monoclinic Li2HgHF6 (C2/m) by r2SCAN -> electric field gradient asymmetry η at the lithium nucleus 0.46, principal EFG component Vzz at the Hg site 13.4 ×10²¹ V/m², electric field gradient asymmetry η at the mercury nucleus 0.03
triclinic C22H20Br2N4O6S2 (P-1) by r2SCAN+rVV10 shifted to the HSE06 gap -> Abbe number 9.4
Al5Y3O12 garnet, substitutional W on the Y site (W_Y), growth conditions most conducive to defect formation by r2SCAN with HSE06 band edges -> formation energy with the Fermi level at midgap 1.68 eV
cubic IrSrP (P213) by r2SCAN -> magnitude of the Ir quadrupole coupling constant 634 MHz, highest nuclear quadrupole resonance frequency of iridium 317 MHz
orthorhombic Cr2ThB6 (Immm) by HSE06 + SOC -> intrinsic a-axis conductivity normalised by the relaxation time τ at 300 K 400 ×10¹⁸ per Ω m s, intrinsic a-axis conductivity normalised by the relaxation time τ at 600 K 400 ×10¹⁸ per Ω m s, intrinsic a-axis conductivity normalised by the relaxation time τ at 900 K 390 ×10¹⁸ per Ω m s, undoped electrical conductivity over relaxation time along the b axis at 300 K 310 ×10¹⁸ per Ω m s, undoped electrical conductivity over relaxation time along the b axis at 600 K 300 ×10¹⁸ per Ω m s, undoped electrical conductivity over relaxation time along the b axis at 900 K 300 ×10¹⁸ per Ω m s
trigonal Au6Ba2Ge (P-3m1) by r2SCAN -> principal EFG component Vzz at the Au site -12.6 ×10²¹ V/m², electric field gradient asymmetry η at the gold nucleus 0.82
orthorhombic MnBiS2Cl (Pnma) by r2SCAN + SOC -> m_orb(Mn) for M ∥ [1 0.21 0] 0.006 Bohr magnetons, m_orb(Mn) for M ∥ [−0.04 1 0] 0.005 Bohr magnetons
monoclinic U2K2O7 (P21/c) by r2SCAN + SOC -> zero-doping Seebeck coefficient at 900 K in the second most conductive principal direction -315 μV K⁻¹
tetragonal Cu2YLaO2Te2 (P4mm) by r2SCAN + SOC -> intrinsic Seebeck coefficient at 600 K 228 μV K⁻¹
Ca2MnPt3Si4 (P-4m2) by r2SCAN -> electric field gradient asymmetry η at the manganese nucleus 0.30
Tb3WO6(BO3) (P63), Tb on W's site, in the growth that favours it most by r2SCAN with HSE06 band edges -> formation energy with the Fermi level at midgap 3.75 eV
CaHfTaIr2 (I-4m2) by r2SCAN -> principal EFG component Vzz at the Ir site -24.2 ×10²¹ V/m², electric field gradient asymmetry η at the iridium nucleus 0.31, magnitude of the Ir quadrupole coupling constant 478 MHz, highest nuclear quadrupole resonance frequency of iridium 243 MHz
Fm-3m ThP(100) on Pnma PbCl2(100) by r2SCAN+rVV10 with HSE06 band edges (remark: this method failed a lab check: a barrier's change between two metals on one substrate) -> electron Schottky barrier 0.51 eV
tetragonal CuAg2PS4 (I-4) by GW (G0W0 from r2SCAN) -> theoretical energy gap 2.39 eV
tetragonal Ga2Ru2YB (P4/mmm) by r2SCAN -> lowest bulk plasmon energy 15.84 eV, width of the hyperbolic frequency range 0.00 eV
triclinic Hf3Y4O12 (P-1), substitutional N on the O site (N_O), 2i site, fractional coordinates 0.48, 0.12, 0.41, growth regime where this defect forms most readily by r2SCAN with HSE06 band edges -> formation energy E_f of the defect with charge 0 for a Fermi level at the top of the valence band 2.17 eV
trigonal AlInAg2O4 (P-3m1), In antisite on the Al site (In_Al), assuming phase equilibrium with the bulk decomposition products by r2SCAN with HSE06 band edges (remark: Its formation energy is below zero at every Fermi level, so either the crystal takes up this defect in bulk, or a competing phase that would limit it isn't listed) -> formation energy with the Fermi level at midgap -0.81 eV
K2SmMoO4(PO4) (Ibca), at 300 K by r2SCAN -> heat-capacity-weighted anharmonic linewidth (% of frequency) 5.9
orthorhombic Li3NaSi6 (Pnma), negative charge carriers (e⁻) by HSE06 + SOC -> Seebeck coefficient S at T = 900 K and doping concentration 1e+18 cm⁻³ 8 μV K⁻¹
orthorhombic AuMoTi3 (Cmcm) by r2SCAN -> magnitude of the Au quadrupole coupling constant 19.4 MHz, highest nuclear quadrupole resonance frequency of gold 9.94 MHz
rhombohedral BiYTe3 (R3m) by r2SCAN+rVV10 and r2SCAN -> conduction-band polaron mass 1.3 m_0
Al2CrS4 (I-4) by r2SCAN -> √⟨u_c²⟩ of Al at 298 K 0.106 angstrom, root mean square atomic displacement (Al, ⊥ c, 298 K) 0.101 angstrom, √⟨u_c²⟩ of Cr at 298 K 0.174 angstrom, root mean square atomic displacement (Cr, ⊥ c, 298 K) 0.098 angstrom, √⟨u_c²⟩ of S at 298 K 0.119 angstrom, root mean square atomic displacement (S, ⊥ c, 298 K) 0.105 angstrom
ferroelectric orthorhombic HfO2, Co at an interstitial site (Co_i), growth conditions most conducive to defect formation by r2SCAN with HSE06 band edges -> formation energy with the Fermi level at midgap 3.21 eV
hexagonal Au4Hf3Ge2 (P-62m) by r2SCAN -> principal EFG component Vzz at the Hf site -8.01 ×10²¹ V/m², magnitude of the Hf quadrupole coupling constant 652 MHz, highest nuclear quadrupole resonance frequency of hafnium 140 MHz